| formula | space group | method | result |
|---|---|---|---|
| zinc-blende SnC | F-43m | vdW-DF-C09 | cell volume per atom 16 Å3/atom |
| trigonal Sc2InN3 | #164 | PBEsol | D_calc 5.859 g/cc; avg. NN distance rNN 2.249 Å |